Calculated properties

compound, case, method, remark, result
wurtzite aluminum nitride, "substitutional Si impurity at the Al site paired with a substitutional Y impurity at the Al site (Si(Al)–Y(Al)), lowest formation energy configuration for each q", DD-r²SCAN, not checked against measurements, lowest principal value of the elastic dipole (positive if it expands the crystal) (charge 0) 13.0 eV; middle principal value of the elastic dipole (positive if it expands the crystal) (charge 0) 13.3 eV; highest principal value of the elastic dipole (positive if it expands the crystal) (charge 0) 18.0 eV
4H-silicon carbide, "substitutional Sc impurity at the Si site paired with a C-site vacancy (Sc(Si)–V(C)), lowest formation energy configuration for each q", DFT (r2SCAN), not checked against measurements, "lowest principal value of the elastic dipole (positive if it expands the crystal) (charge +1, Fermi level at the valence band top) 0.7 eV; middle principal value of the elastic dipole (positive if it expands the crystal) (charge +1, Fermi level at the valence band top) 8.0 eV; highest principal value of the elastic dipole (positive if it expands the crystal) (charge +1, Fermi level at the valence band top) 13.3 eV"